Calculated properties

According to PET-MAD-S 1.6 (machine-learned potential), monoclinic Hf4SiGe3 (space group Pm) has a shear modulus (Hill average) of 65.39 GPa, a Young's modulus (Hill average) of 167.6 GPa, a highest zone-centre vibration of the computed cell of 336.7 cm⁻¹, an energy of mixing from HfGe and HfSi in the Pnma structure of 5.916 meV/atom, a Poisson's ratio (Hill average) of 0.282 and a longitudinal speed of sound in a polycrystal of 4.385 km/s.
At the PET-OMat-S (machine-learned potential) level, ZrTa2C (space group Cmmm) (+1% biaxial strain in the (001) plane) (remark: without LO-TO splitting) shows a top optical phonon of 688 cm-1.